First-principles data

We ran RPBE on rescaled rev-vdW-DF2 geometries on interstitial sulfur just below the Co/Si-terminated (110) surface of CoSi2 (1.2 × 10¹⁴ S atoms/cm², most stable position in the 2.15–4.3 Å depth range) (remark: the same calculation in rev-vdW-DF2 missed its lab check on pure metals; a host atom moved far off its site) and found that its E_abs (S reference: H2S(g) − H2(g), exothermic if < 0) is 3.75 eV and its energy difference ΔE with respect to S at the surface adsorption site is 4.60 eV. When subsurface interstitial F beneath the Mo/Si-terminated tetragonal MoSi2(110) surface (1.9 × 10¹⁴ F atoms/cm², most stable position in the 2.15–4.3 Å depth range) is calculated with RPBE on rescaled rev-vdW-DF2 geometries (remark: the same calculation in rev-vdW-DF2 missed its lab check on pure metals; metastable, as a structure with a displaced host atom lies over 1 eV lower), the ΔE_abs = E(host + F) + ½ E(H2, gas) − E(host) − E(HF, gas) is 4.95 eV and the energy difference ΔE with respect to F at the surface adsorption site is 5.76 eV. We ran BEEF-vdW on rescaled rev-vdW-DF2 geometries on subsurface interstitial N under the Si/Ti-terminated C54-TiSi2(131) surface (axes a < b < c, 1.4 N atoms/nm², most stable site up to 2.15 Å deep) (remark: the same calculation in rev-vdW-DF2 missed its lab check on pure metals) and found that its N absorption energy E_abs referenced to gas-phase NH3 − 3/2 H2 (negative values are exothermic) is 0.83 eV and its energy difference ΔE with respect to N at the surface adsorption site is 1.48 eV. We ran BEEF-vdW on rescaled rev-vdW-DF2 geometries on interstitial sulfur just below the Si/Ti-terminated (210) surface of TiSi (axes b < c < a, 1.0 S atoms/nm², most stable site 2.15 to 4.3 Å deep) (remark: the same calculation in rev-vdW-DF2 missed its lab check on pure metals; metastable, as a structure with a displaced host atom lies over 1 eV lower) and found that its E_abs (S reference: H2S(g) − H2(g), exothermic if < 0) is 2.47 eV and its energy difference ΔE with respect to S at the surface adsorption site is 4.36 eV. We ran r2SCAN+rVV10 on rescaled rev-vdW-DF2 geometries on Si absorbed interstitially just under the (10-11) surface of Ru (1.5 × 10¹⁴ Si atoms/cm², most stable position in the 2.15–4.3 Å depth range) (remark: the same calculation in rev-vdW-DF2 missed its lab check on pure metals; metastable, as a structure with a displaced host atom lies over 1 eV lower) and found that its absorption energy (Si taken from solid Si, negative if exothermic) is 4.28 eV and its energy difference ΔE with respect to Si at the surface adsorption site is 6.23 eV. When subsurface C interstitial at the Sc-terminated ScSi(010) surface (axis convention c < a < b, Γ_C = 1.7 nm⁻², preferred site between 2.15 and 4.3 Å deep) is calculated with RPBE on rescaled rev-vdW-DF2 geometries (remark: the same calculation in rev-vdW-DF2 missed its lab check on pure metals; run without spin, though it may be magnetic), the absorption energy (C referenced to gas-phase CH4 − 2 H2, negative = exothermic) is 2.38 eV and the energy difference ΔE with respect to C at the surface adsorption site is -0.41 eV. We ran r2SCAN+rVV10 on rescaled rev-vdW-DF2 geometries on subsurface interstitial S under the Nb(110) surface (1.6 S atoms/nm², most stable site 2.15 to 4.3 Å deep) (remark: the same calculation in rev-vdW-DF2 missed its lab check on pure metals) and found that its E_abs (S reference: H2S(g) − H2(g), exothermic if < 0) is -0.82 eV and its energy difference ΔE with respect to S at the surface adsorption site is 2.73 eV. We ran BEEF-vdW on rescaled rev-vdW-DF2 geometries on interstitial fluorine just below the Ni/Si-terminated (010) surface of NiSi (lattice parameters ordered b < a < c, 1.7 atoms nm⁻² F, minimum-energy site 2.15–4.3 Å into the slab) (remark: the same calculation in rev-vdW-DF2 missed its lab check on pure metals) and found that its ΔE_abs = E(host + F) + ½ E(H2, gas) − E(host) − E(HF, gas) is 2.89 eV and its energy difference ΔE with respect to F at the surface adsorption site is 4.46 eV. When C absorbed interstitially just under the (0001) surface of Ti (1.9 × 10¹⁴ C atoms/cm², most stable position in the 2.15–4.3 Å depth range) is calculated with rev-vdW-DF2 (remark: this method missed its lab check on pure metals; magnetic, but relaxed without spin), the absorption energy (C referenced to gas-phase CH4 − 2 H2, negative = exothermic) is -0.75 eV and the energy difference ΔE with respect to C at the surface adsorption site is -1.14 eV. When subsurface B interstitial in Si-terminated RhSi(011) with the MnP structure (lattice parameters ordered b < a < c, 1.3 atoms nm⁻² B, minimum-energy site 2.15–4.3 Å into the slab) is calculated with RPBE on rescaled rev-vdW-DF2 geometries (remark: the same calculation in rev-vdW-DF2 missed its lab check on pure metals), the B absorption energy E_abs referenced to gas-phase BH3 − 3/2 H2 (negative values are exothermic) is 0.36 eV and the energy difference ΔE with respect to B at the surface adsorption site is 0.16 eV. We ran rev-vdW-DF2 on sub-surface interstitial C below Ni(111) in its ferromagnetic state (2.1 × 10¹⁴ C atoms/cm², most stable position in the 2.15–4.3 Å depth range) (remark: this method missed its lab check on pure metals) and found that its absorption energy (C referenced to gas-phase CH4 − 2 H2, negative = exothermic) is 1.77 eV and its energy difference ΔE with respect to C at the surface adsorption site is -0.24 eV. When subsurface interstitial O under the Ir(100) surface (1.7 O atoms/nm², most stable site 2.15 to 4.3 Å deep) is calculated with rev-vdW-DF2 (remark: this method missed its lab check on pure metals; the real surface reconstructs, unlike this one), the E_abs (O reference: H2O(g) − H2(g), exothermic if < 0) is 4.51 eV and the energy difference ΔE with respect to O at the surface adsorption site is 4.11 eV.